Computed values

At the r²SCAN+U+rVV10 level, NaFe2Cl6 (space group C2) shows an electron density of states mass of 13 m_e, an effective density of conduction states at 300 K of 1.2e+21 per cm³, a distance to the next conduction band of its spin of 0.02 eV, a hole mass of 31 m_e, a hole density of states mass of 15 m_e and an effective density of valence states at 300 K of 1.4e+21 per cm³. At the DFT-r2SCAN level, Ag3GaP2O8 (space group C2/m, No. 12) shows an electron density of states mass of 0.51 m_e, an effective density of conduction states at 300 K of 9.1e+18 per cm³, a distance to the next conduction band of 2.55 eV, a hole mass of 4.1 m_e, a hole density of states mass of 8.3 m_e and an effective density of valence states at 300 K of 6e+20 per cm³. According to r²SCAN+rVV10, Mo3WTe2Se6 (space group P-6m2, No. 187) has an electron density of states mass of 2.1 m_e, an effective density of conduction states at 300 K of 7.8e+19 per cm³, a distance to the next conduction band of 0.00 eV, a hole mass of 0.96 m_e, a hole density of states mass of 2.4 m_e and an effective density of valence states at 300 K of 9.5e+19 per cm³. According to DFT-r2SCAN, double perovskite RuLuBa2O6 has an electron density of states mass of 1.5 m_e, an effective density of conduction states at 300 K of 4.4e+19 per cm³, a distance to the next conduction band of its spin of 0.51 eV, a hole mass of 3.2 m_e, a hole density of states mass of 3.9 m_e and an effective density of valence states at 300 K of 1.9e+20 per cm³. At the DFT-r2SCAN level, WN2 (space group Fd-3m) shows an electron density of states mass of 0.37 m_e, an effective density of conduction states at 300 K of 5.6e+18 per cm³, a distance to the next conduction band of 0.00 eV, a hole mass of 0.43 m_e, a hole density of states mass of 4.1 m_e and an effective density of valence states at 300 K of 2.1e+20 per cm³. According to r²SCAN+rVV10, Tl3La2TbS6 (space group C2/m) has an electron density of states mass of 1.9 m_e, an effective density of conduction states at 300 K of 6.4e+19 per cm³, a distance to the next conduction band of 0.13 eV, a hole mass of 0.42 m_e, a hole density of states mass of 0.44 m_e and an effective density of valence states at 300 K of 7.2e+18 per cm³. At the r²SCAN+U level, RhMnLa2O6 (space group C2/m, No. 12) shows an electron density of states mass of 3.3 m_e, an effective density of conduction states at 300 K of 1.5e+20 per cm³, a distance to the next conduction band of its spin of 1.12 eV, a hole mass of 1.8 m_e, a hole density of states mass of 2.6 m_e and an effective density of valence states at 300 K of 1.1e+20 per cm³. According to r²SCAN+rVV10, C24H30S2Se4 (space group P-1, No. 2) has an electron density of states mass of 11 m_e, an effective density of conduction states at 300 K of 8.8e+20 per cm³, a distance to the next conduction band of 0.17 eV, a hole mass of 1.6 m_e, a hole density of states mass of 1.8 m_e and an effective density of valence states at 300 K of 5.9e+19 per cm³. At the DFT-r2SCAN level, SrAsH (space group R3m, No. 160) shows an electron density of states mass of 1.0 m_e, an effective density of conduction states at 300 K of 2.5e+19 per cm³, a distance to the next conduction band of 3.03 eV, a hole mass of 0.46 m_e, a hole density of states mass of 0.70 m_e and an effective density of valence states at 300 K of 1.5e+19 per cm³. According to DFT-r2SCAN, CdPbF6 (space group P-31c, No. 163) has an electron density of states mass of 0.61 m_e, an effective density of conduction states at 300 K of 1.2e+19 per cm³, a distance to the next conduction band of 0.93 eV, a hole mass of 3.1 m_e, a hole density of states mass of 9.2 m_e and an effective density of valence states at 300 K of 7e+20 per cm³. At the DFT-r2SCAN level, LuO(OH) (space group P21/m) shows an electron density of states mass of 0.43 m_e, an effective density of conduction states at 300 K of 7.1e+18 per cm³, a distance to the next conduction band of 0.63 eV, a hole mass of 1.7 m_e, a hole density of states mass of 4.0 m_e and an effective density of valence states at 300 K of 2e+20 per cm³. According to r²SCAN+U, Fe13O15 (space group P-1, No. 2) has an electron density of states mass of 20 m_e, an effective density of conduction states at 300 K of 2.2e+21 per cm³, a distance to the next conduction band of its spin of 0.00 eV, a hole density of states mass of 24 m_e, an effective density of valence states at 300 K of 3e+21 per cm³ and a distance to the next valence band of its spin of 0.00 eV. According to DFT-r2SCAN, MoK3N3 (space group Cmcm, No. 63) has an electron density of states mass of 1.1 m_e, an effective density of conduction states at 300 K of 2.7e+19 per cm³, a distance to the next conduction band of 1.20 eV, a hole mass of 5.3 m_e, a hole density of states mass of 9.9 m_e and an effective density of valence states at 300 K of 7.8e+20 per cm³. At the DFT-r2SCAN level, Li4BeO3 (space group Cc) shows an electron density of states mass of 0.66 m_e, an effective density of conduction states at 300 K of 1.3e+19 per cm³, a distance to the next conduction band of 0.90 eV, a hole mass of 8.1 m_e, a hole density of states mass of 17 m_e and an effective density of valence states at 300 K of 1.8e+21 per cm³. At the DFT-r2SCAN level, CsZnGaF6 (space group Imma) shows an electron density of states mass of 0.49 m_e, an effective density of conduction states at 300 K of 8.5e+18 per cm³, a distance to the next conduction band of 3.25 eV, a hole mass of 2.3 m_e, a hole density of states mass of 2.7 m_e and an effective density of valence states at 300 K of 1.1e+20 per cm³. According to r²SCAN+rVV10, GaInSe3 (space group P6_1, No. 169) has an electron density of states mass of 0.17 m_e, an effective density of conduction states at 300 K of 1.7e+18 per cm³, a distance to the next conduction band of 0.31 eV, a hole mass of 2.2 m_e, a hole density of states mass of 4.4 m_e and an effective density of valence states at 300 K of 2.3e+20 per cm³.